ωB97M-V//ωB97X-D3(BJ) run on gas-phase dissociation SeHEt⁻ (in loosely held pieces) → SeEt + H⁻ (remark: not checked against measurements; the ion is at best metastable) finished: E_diss at 0 K = 2.05 eV